{"formula": "CsBSe2", "sg": "C2/c, #15", "xc": "r2SCAN+rVV10", "E_hull [meV atom⁻¹]": 21, "E_coh per atom [eV per atom]": 3.91, "calculated density [g/cm3]": 4.39}